At the PBEsol level, Sc4Al3N7 in R3m shows a C$_{13}$ of 93.94 GPa, a C$_{33}$ of 507.6 GPa, a C$_{44}$ of 152.7 GPa and a ν$_{VRH}$ of 0.213.

According to PBEsol, In substituting for Ir in VIr3 in Pm-3m (1 in 24) has a substitution energy of 1.50 eV.

According to r2SCAN, Ga substituting for Pb (8-fold site) in PbZrO3 in Pbam (1 in 8) has a net spin magnetic moment per cell of 1 μ_B and a maximum local spin moment of 0.183 μ_B.

According to LDA, a neutral Hf vacancy in HfTaAl$_{4}$ in F-43m (48 atoms per supercell, pure elements as reference) (remark: doubtful: it includes the strain energy of another functional's geometry) has a defect formation enthalpy ΔH$_{f}$ of 2.95 eV.

According to r2SCAN, MnCo3Se4 in P-43m has a DOS within ~0.4 eV of E$_{F}$ of 0.641 states/eV per atom, an electron spin polarization in an energy window around E$_{F}$ of -5.98 % and a maximum local spin moment of 4.206 μ_B.

At the r2SCAN+SOC level, SrPdRuGe$_{2}$(100) in I-4m2 (slab thickness = 4.2 Å) (remark: doubtful) shows a DOS within ~0.2 eV of E$_{F}$ of 0.547 states/eV per atom.

According to HSE06, a neutral Hf vacancy in HfMn$_{4}$Ga in F-43m (24 atoms per supercell, pure elements as reference) (remark: doubtful: it includes the strain energy of another functional's geometry) has a defect formation enthalpy ΔH$_{f}$ of 2.20 eV.

According to WC, CaGaBSnO$_{6}$ in R3 (remark: doubtful: this method may have relaxed the cell to another structure than the given one) has a formation energy from the elements of -2.13 eV per atom.

According to BEEF-vdW, Mo substituting for Ti in Ti2ZnN in P63/mmc (1 in 16) (remark: doubtful: it includes the strain energy of another functional's geometry) has a substitution energy of 1.55 eV.

At the PBEsol level, ZrAuGa in P-6m2 shows a DOS within ~0.2 eV of E$_{F}$ of 0.372 states/eV per atom.

According to MVS, RbAgF2 in R-3m has a m$_{h}$* (harmonic average over directions) of 4.448 m_0.

At the r2SCAN+rVV10 level, the (110) surface of Mn2Fe3Pt2Ni3 in P4mm (3.7 Å film) (remark: not the ground state; doubtful) shows an electron spin polarization in an energy window around E$_{F}$ of -56.74 %.

At the HSE06 level, a neutral Zn vacancy in RbKZnGe in Amm2 (calculated in a cell of 32 atoms) (remark: doubtful) shows a net spin magnetic moment per cell of 0.000 μ_B.

At the SCAN+rVV10 level, the (101) surface of MnFe2Ni3 in P4/mmm (7.2 Å film) (remark: doubtful: it includes the strain energy of another functional's geometry) shows a specific surface energy of 2.66 J/m^2.

According to sX-LDA, S incorporated on the Se sublattice in wurtzite magnesium selenide (x_S = 6.25%) has a theoretical widest DOS gap near the Fermi level E$_{F}$ of 3.150 eV and a theoretical highest occupied to lowest unoccupied eigenvalue gap of 3.150 eV. Measurements on undoped MgSe (zinc blende, F-43m) find a band gap of 4.05 eV (300 K).

At the r2SCAN+rVV10 level, PtSeTe in P3m1 shows a lattice parameter a of 3.910 angstrom and a c of 5.144 angstrom.

According to PBEsol, In$_{4}$GaNAs$_{4}$ in I-4 has a softest optical mode frequency at q = 0 (negative if unstable) of 58.45 1/cm.

According to TASK, Au incorporated on the Hg sublattice in Mg$_{3}$Cd$_{2}$HgS$_{6}$ in P3m1 (sublattice concentration 1/4) (remark: doubtful: the moment doesn't fit the electron count, so bands are partly filled on this k-mesh) has a net spin magnetic moment per cell of 0.556 μ_B and a maximum local spin moment of 0.158 μ_B.

According to r2SCAN, monoclinic lutetia(100) in C2/m (slab thickness = 11.2 Å) has a specific surface energy of 1.39 J/m^2.

At the PET-OMAD-S (machine-learned potential) level, a neutral Au-on-Ca antisite in Ca2AuCuP2 in P-6m2 (24-atom cell, from the pure elements) shows a defect formation enthalpy ΔH$_{f}$ of 3.47 eV.

According to PBEsol+DMFT, BaMo$_{2}$O$_{6}$ in C2/m has a highest long-lived on-site d-electron moment in the paramagnetic (PM) phase of 0.000 μ_B and a largest instantaneous d-shell magnetic moment of 1.539 μ_B.

According to r2SCAN, AlB$_{3}$As$_{4}$(11-20) in R3m (slab thickness = 3.5 Å) has a specific surface energy of 0.68 J/m^2.

According to r2SCAN, NbNi$_{2}$Cu in Pmmn has a DOS within ~0.4 eV of E$_{F}$ of 0.599 states/eV per atom.

According to LDA, Hf$_{3}$O in P6$_{3}$22 has a DOS within ~0.4 eV of E$_{F}$ of 0.580 states/eV per atom.